Calculated properties

Crystal & Symmetry & System & Theory & Remark & Result \\
\hline
Ca6As2Cl3Br3 & Pmmm & - & PBEsol & - & volume 27.6 Å^3/atom \\
V$_{2}$InC & P6$_{3}$/mmc & -3% (0001) biaxial strain & SevenNet-l3i5 (machine-learned potential) & - & strain-induced change in total energy 20.84 meV/atom; mean in-plane stress σ$_{∥}$ (positive = tensile) -8.756 GPa \\
Cs$_{2}$ClBr & P4/mmm & - & PBEsol+D3(BJ) & - & m$_{h}$* (harmonic average over directions) 0.923 m₀ \\
IrNi3Si4 & Pm & - & PBE & - & volume 12.9 Å^3/atom \\
Hf$_{2}$CoNi$_{3}$Si$_{4}$ & C222 & uniaxially strained by -1% along [100] & PBEsol & - & volume 13.1 Å^3/atom \\
Ga$_{2}$PAs & Cm & - & vdW-DF & doubtful: it includes the strain energy of another functional's geometry & ΔH$_{f}$ -0.38 eV per atom \\
Sc$_{4}$InN$_{5}$ & R$\bar{3}$m & - & PBEsol & - & ΔH$_{f}$ -1.62 eV per atom \\
WNbSe$_{2}$Te$_{2}$ & P3m1 & +1.6% (0001) biaxial strain & rev-vdW-DF2 & - & strain-induced change in total energy 5.726 meV/atom; mean in-plane stress σ$_{∥}$ (positive = tensile) 2.464 GPa \\
spinel CoNi$_{2}$S$_{4}$ & - & - & PET-OMAD-S (machine-learned potential) & - & volume 14.1 Å^3/atom \\
In$_{2}$Ga$_{2}$AsSb$_{3}$ & Imm2 & at a pressure of 0.5 GPa & PET-MAD-S 1.6 (machine-learned potential) & - & volume 26.2 Å^3/atom \\
TiPdSi2 & P21/m & -0.8% biaxial strain in the (100) plane & PBE & - & volume 15.1 Å^3/atom \\
Co2CTe & Pmn21 & - & revPBE & - & theoretical band-gap energy 0.00 eV \\
Sr$_{2}$TiMnO$_{6}$ & P4/mmm & - & PBE & not the ground state; doubtful & density of states within about 0.2 eV of the Fermi energy 0.074 states/eV per atom; spin polarisation near the Fermi level 95.30 % \\
CsCoCl3 & P63/mmc & - & PBEsol & doubtful: it includes the strain energy of another functional's geometry & ΔH$_{f}$ -1.23 eV per atom \\
Si$_{2}$CGe & I$\bar{4}$2d & - & LDA & - & m$_{h}$* (harmonic average over directions) 0.795 m₀ \\
hexagonal CsMnF$_{3}$ & P6$_{3}$/mmc & - & PBE+U & - & net magnetic moment μ 0.00 μ_B/atom \\